Q: What does r2SCAN give for CsK₂As₇ (space group R3)?
A: The formation enthalpy is -0.43 eV per atom.

Task: estimate the r2SCAN result for V5Ir3 (space group P-4m2).
Answer: formation enthalpy -0.55 eV per atom

Task: estimate the HSEsol result for Ag4MgSnTe4 (space group P4mm).
Answer: formation enthalpy -0.24 eV per atom

Q: What does PBE give for Y₄FeGa₁₂ (space group Im-3m)?
A: The formation enthalpy is -0.54 eV per atom.

Q: What does r2SCAN+D4 give for (C₄H₈O₂)(C₂I₄) (space group P-1)?
A: The formation enthalpy is -0.05 eV per atom.

Q: What does r2SCAN give for Li2PdTeO6 (space group R3)?
A: The formation enthalpy is -1.34 eV per atom.

Task: estimate the PBE result for Tl4PbTe3 (space group I4/mcm).
Answer: formation enthalpy -0.33 eV per atom

Task: estimate the HSE06 result for LiCuThSe3 (space group Cmcm).
Answer: formation enthalpy -1.41 eV per atom